When Al3As6Ga2In (P1) is calculated with r2SCAN, the calculated largest energy gap near the Fermi level is 1.099 eV and the calculated energy gap between occupied and unoccupied states is 1.099 eV.

When Cd2SSe (11-20) (P3m1) (8.4 Å film) is calculated with PBEsol, the calculated smallest valence-to-conduction band gap at the same k-point is 1.715 eV.

When GeSiW (110) (I4mm) (6.9 Å film) is calculated with rev-vdW-DF2, the density of electronic states g(E) within roughly 0.2 eV on either side of the Fermi level is 0.621 states/eV per atom.

When LaSb2 (110) (Cmce) (9.0 Å film) is calculated with PBEsol (remark: doubtful), the electron work function is 3.33 eV.

We ran PBE on B at the Be position in BeBr2 (P3_121) (1 in 9) and found that its a-axis length is 6.219 Å, its c-axis lattice parameter is 7.120 Å, its average distance from the dopant site to its 4 nearest neighbors is 2.308 Å and its relative variation of the volume per atom is 1.512 %.

When delafossite CuO2Y (R-3m) is calculated with PBEsol, the average volume per atom is 15.1 A^3/atom.

When Br2Cs3I2Rb (R-3m) is calculated with PBE, the effective mass of electrons is 0.36 m0.

When PtPd2 (P-3m1) is calculated with PBE (remark: doubtful), the density of electronic states g(E) within roughly 0.4 eV on either side of the Fermi level is 1.598 states/eV per atom.